LiNb2O5 (P1, triclinic) was studied in the RPA on the volume (on r²SCAN's orbitals), where its volume in the random-phase approximation equals 11.51 Å³/atom.

Within r²SCAN+rVV10, K2NaSb (Cmcm, orthorhombic) is found to have a crystal density of 2.40 g/cm^3, an E_hull (compound itself excluded from the hull) of 60 meV per atom and a cohesive energy of the solid of 1.96 eV per atom.

Au2RhIn (P4/mmm, tetragonal) was studied in r2SCAN, where its G-modulus equals 27 GPa and its elastic modulus (E) equals 75.3 GPa.

Within the RPA on a reaction (on r²SCAN's orbitals), ScAsS4 (P-1, triclinic) is found to have a ΔE_RPA for loss of S(s) of -0.45 eV per S atom.

Within r2SCAN, the (001) face of CaPd3P2 (C2/m, monoclinic) is found to have a work function φ of 2.69 eV.

NiCrO4 (Cmcm) was studied in r2SCAN, where its E_f equals -1.65 eV per atom.

Ca2CoRu3B4 (C2) was studied in r2SCAN, where its calculated band-gap energy equals 0.00 eV.

Within HSE06, TbPO4 (P21/c) (remark: 4f levels left out) is found to have a calculated minimum direct band gap of 7.80 eV.

Within HSE06, Al4As3P (P-43m) is found to have a calculated minimum direct band gap of 2.00 eV.

Within HSE06, SmHO (P4/nmm, tetragonal) (remark: 4f levels left out) is found to have a calculated minimum direct band gap of 3.50 eV.

The (211) face of cubic strontium stannate (Pm-3m, cubic) was studied in r2SCAN, where its E_surf equals 1.47 J/m².

Within r2SCAN, LiAgF2 (R-3m, rhombohedral) is found to have a crystal density of 5.35 g/cm^3, an E_hull (compound itself excluded from the hull) of 28 meV per atom and a cohesive energy of the solid of 3.69 eV per atom.

KCdGeAs2 (P-1) was studied in r²SCAN+rVV10, where its G-modulus equals 18 GPa and its elastic modulus (E) equals 46 GPa.

Within r2SCAN, MnCo7 (Im-3m, cubic) is found to have a G-modulus of 108 GPa and an elastic modulus (E) of 273 GPa.

Within r2SCAN, YFe2Si2 (I4/mmm, tetragonal) (no spin) is found to have an E_f of -0.49 eV per atom.

Within r2SCAN, Y12Co5Bi (Immm, orthorhombic) is found to have a bulk modulus B of 56 GPa.

Within r2SCAN, the (001) face of WSi (P4/nmm, tetragonal) is found to have a work function φ of 4.21 eV.

Within r2SCAN, the (10-11) face of CaAgAs (P-62m, hexagonal) is found to have an E_surf of 0.86 J/m².

CaAl2Ge2 (P-3m1, trigonal) was studied in r2SCAN, where its E_f equals -0.48 eV per atom.

Ti6GaSb (Pm-3, cubic) was studied in r2SCAN, where its net magnetic moment μ equals 0.00 Bohr magnetons per atom.

Within r2SCAN, CaRh (Cmcm, orthorhombic) is found to have a crystal density of 5.78 g/cm^3, an E_hull (compound itself excluded from the hull) of 48 meV per atom, a cohesive energy of the solid of 4.11 eV per atom and a DOS at the Fermi level of 0.47 per eV per atom.

Hf4NiGa (P4/mcc, tetragonal) was studied in r²SCAN+DMFT at 600 K with a fixed double counting, paramagnetic, where its DMFT spectral gap in the paramagnetic state equals 0.0 eV, its m*/m_band (DMFT) equals 1.01, its Sommerfeld parameter γ per f.u. in dynamical mean-field theory (DMFT) equals 14.3 mJ/(mol K²), its largest DMFT instantaneous local moment m_inst along the spin quantisation axis equals 1.02 Bohr magnetons and its maximum single-axis long-lived local moment of the paramagnetic phase from DMFT equals 0.04 Bohr magnetons.

CaSbS2I (C2/m, monoclinic) was studied in r²SCAN with spin-orbit coupling, where its signed inversion gap at the r2SCAN level (positive if normal, negative if inverted) equals 1.26 eV.

Within diffusion Monte Carlo on cohesion (with LDA's fixed nodes, against r²SCAN), lithium metasilicate (Cmc21, orthorhombic) is found to have a DMC correction to the cohesive energy of 0.06 eV per atom.

Within r²SCAN+U, NdVO3 (P21/m, monoclinic) is found to have a bulk modulus B of 186 GPa.

Within r2SCAN, Ru7IrO16 (Immm, orthorhombic) is found to have an E_f of -1.17 eV per atom.

Within r2SCAN, the (212) face of TiFePt2 (P4/mmm, tetragonal) is found to have an E_surf of 2.24 J/m².

Within G0W0@r²SCAN (with r²SCAN's spin-orbit coupling added), CaZrGeO5 (P-1) is found to have a calculated direct bandgap E_g,dir (G0W0 with SOC) of 6.51 eV and a calculated G0W0+SOC direct–fundamental gap difference of 0.01 eV.

Within r²SCAN+U, BaV3O8 (P21/m, monoclinic) is found to have a bulk modulus B of 73 GPa.

Within GW (G0W0@HSE06), In4SnO7 (Pmn21) is found to have a calculated band-gap energy of 3.22 eV.

Within r²SCAN+rVV10, InSbTe3 (P21/m, monoclinic) is found to have a bulk modulus B of 30 GPa.

Within r2SCAN, Ti4SiN2 (Cmcm) is found to have a bulk modulus B of 206 GPa.